Simulation summary

| Formula | Symmetry | Case | Theory | Calculated direct gap Eg,dir [eV] |
|---|---|---|---|---|
| Zn5Hg3S6Se2 | P3m1, trigonal | biaxial ε∥ = -1.6%, (0001) plane | HSE06 | 0.577 |
| Na2PbGeO4 | I222, orthorhombic | lattice fixed to that of PbAg2GeO4 | LDA+U | 2.836 |